Computed values

1. rhombohedral ordered Sn0.5Ge0.5S0.5Se0.5 (11-20) surface (No. 160), t_film = 6.0 Å: PBEsol E_surf 0.4 J m⁻²
2. trigonal InAl2Sb3 (11-20) surface (No. 156), t_film = 9.0 Å: PBEsol+D3 ionization potential (IP) 4.7 eV
3. trigonal ordered Cd0.5Hg0.5S0.5Se0.5 (No. 156): HSE03 computed Eg 0.6 eV
4. orthorhombic ordered Ga0.5Al0.5As0.5Sb0.5 (No. 25), Sn_Sb defect, 1-in-8 doping, with -3% equibiaxial strain parallel to (001), a {001} plane of the underlying tetragonal lattice: SevenNet-l3i5 (machine-learned potential) substitutional energy 0.5 eV
5. cubic Al3Ni (111) surface (No. 221), t_film = 13.3 Å: PBEsol work function 4.1 eV
6. orthorhombic ordered Cd0.25Mg0.75Se0.25S0.75 (No. 25): PET-MAD-S 1.6 (machine-learned potential) formation enthalpy -1.4 eV/atom
7. rhombohedral GeSi3C3Sn (No. 160): PBEsol a 3.346 Å, length of lattice vector c 34.23 Å
8. monoclinic SnGe3HfSiN8 (No. 6): PET-MAD-S 1.6 (machine-learned potential) G_VRH 47.56 GPa, modulus of elasticity (Hill average) 128.1 GPa, highest phonon frequency at q = 0 for the cell used in the calculation 980.3 cm-1, enthalpy of mixing ΔH_mix from the Pm end members SnGe3Si2N8 and SnGe3Hf2N8 31.39 meV/atom, Hill-averaged Poisson ratio 0.346, isotropic aggregate VP 5.892 km/s